First-principles data

Al–Cl bond cleavage in surface-bound Al(N(CH3)2)2Cl, giving adsorbed Al(N(CH3)2)2 and adsorbed Cl, on Al/Cu-terminated η2-CuAl(001) (lattice axes b < c < a) by r2SCAN+rVV10//rev-vdW-DF2 (remark: this method puts whole depositions too far uphill) -> reaction energy at infinite separation of the adsorbed species 0.13 eV
GaN(0001) with three F for every four top Ga atoms, ligand transfer F* + SiHCl(CH3)2 → Cl* + SiHF(CH3)2, which hands Cl to a top Ga atom (originally bonded to 3 N and 3 F), 1.40 nm² surface cell by RPBE//r2SCAN+rVV10 (remark: not checked against measurements; other bonds change too; the polar slab has an unscreened field) -> ΔE from the most strongly bound state found to the isolated products 0.50 eV
step in which adsorbed Ni(CH2CHCH2)2 and adsorbed O react to give adsorbed Ni(CH2CHCH2) and adsorbed CH2CHCH2O on Ni(111) by RPBE//rev-vdW-DF2 (remark: this method puts whole depositions too far uphill) -> reaction energy at infinite separation of the adsorbed species 0.03 eV
otherwise hydrogen-terminated Ge(110) surface, reaction GeH3SiH3(g) → GeH3* + SiH3* (dissociative adsorption) at two bonded surface atoms (bare Ge and bare Ge), 1.36 nm² surface cell by rev-vdW-DF2//r2SCAN+rVV10 (remark: not checked against measurements; other bonds change too; the product isn't quite the equation's) -> E(product) − E(separated reactants) -0.27 eV
reaction Ir(cyclo[CH2CH2CHCHCH2CHCHCH])(EtCp)* → Ir(EtCp)* + cyclo[CH2CH2CHCHCH2CHCHCH]* on Ir(100) by optB88-vdW//rev-vdW-DF2 (remark: this method puts whole depositions too far uphill; an adsorbate's ring lies on the surface, and has nearly left its metal) -> reaction energy at infinite separation of the adsorbed species -1.18 eV
loss of one H atom from adsorbed CHCF2 to the Rh(100) surface, leaving CCF2* and H* by rev-vdW-DF2 (remark: not checked against measurements) -> reaction energy at infinite separation of the adsorbed species -0.46 eV
the reaction CO2* → CO* + O* on Si-terminated ZrSi2(021) (axes c < a < b) by rev-vdW-DF2 (remark: not checked against measurements) -> reaction energy at infinite separation of the adsorbed species -1.09 eV
InAs (110) surface, otherwise clean, reaction H* + H* → H2(g) (recombinative desorption) at two top atoms that face each other across a trough (In-H and As-H), 1.57 nm² surface cell by ωB97M-V//r2SCAN+rVV10 (remark: not checked against measurements) -> energy change of reaction, final state = separated products -0.34 eV, ΔE_r to the adsorbed product state, prior to desorption -0.45 eV, desorption energy of the gas-phase product 0.11 eV
conversion of adsorbed cyclic CCHCHCHCH into adsorbed CHCHCHCCH on NiAl(100) with Al termination by RPBE//rev-vdW-DF2 (remark: not checked against measurements) -> reaction energy at infinite separation of the adsorbed species -0.27 eV
α-cristobalite SiO2(101) with 4.9 single silanols per nm², etch step (*NH)Si(CH3)3 + HCl(g) → *NH2 + SiCl(CH3)3(g) (HCl breaking the last Si-N back bond), 1.63 nm² cell by rev-vdW-DF2//r2SCAN+rVV10 (remark: not checked against measurements) -> E_rxn (non-interacting products minus non-interacting reactants) -0.31 eV, ΔE_rxn from isolated reactants to adsorbed products (before desorption) -0.73 eV, desorption energy E_des of the volatile product 0.43 eV
TiSi2O6 (amorphous), reaction Ti-O + NH3 → Ti-NH2 + H-O of one molecule with one Ti-O bond, lowest of all such bonds tested by r2SCAN on r2SCAN+rVV10 geometries (remark: the same calculation in r2SCAN+rVV10 missed its lab check on reaction energies; a learned potential made the glass; the search is unsure in glasses with a metal) -> product-state energy with the free molecule plus empty glass as the zero of energy (negative = more stable) -0.77 eV
Si(110) surface with each topmost Si atom bonded to one H atom, etch step (*Si)(*SiH)2Si• + SF4(g) → (*Si)(*SiH)2SiF + SF3(g) (the dangling bond taking F from SF4), 1.25 nm² surface cell by HSE06-D3(BJ)//r2SCAN+rVV10 (remark: not checked against measurements; its electronic state is in doubt) -> ΔE_rxn from isolated reactants to adsorbed products (before desorption) -1.83 eV
the reaction chd* → cyclo[CH2CHCHCHCHCH]* + H* on Ru(0001) precovered with 5.9 Cl per nm², 1.02 nm² cell, chd: 1,3-cyclohexadiene by rev-vdW-DF2 (remark: not checked against measurements) -> reaction energy at infinite separation of the adsorbed species -0.37 eV
elementary step Zr(CH3CH(CH2)CH3)F3* → ZrF3* + CH3CH(CH2)CH3* on Al-terminated D0_23 ZrAl3(110) by optB88-vdW//rev-vdW-DF2 (remark: this method puts whole depositions too far uphill) -> reaction energy at infinite separation of the adsorbed species 0.51 eV
the reaction CHCHCHCHC* + O* → CCHCHCHC* + OH* on Pt(111) by RPBE//rev-vdW-DF2 (remark: not checked against measurements) -> reaction energy at infinite separation of the adsorbed species -0.48 eV
AlH(CH3)2* → Al(CH3)2* + H* step on Al-terminated RuAl(100) at a CH3 precoverage of 6.5 nm⁻², surface cell area 1.07 nm² by rev-vdW-DF2 (remark: this method puts whole depositions too far uphill; the layer rearranges into a higher form than its reference, and a lower one may exist; an adsorbed state may be short-lived) -> reaction energy at infinite separation of the adsorbed species 0.55 eV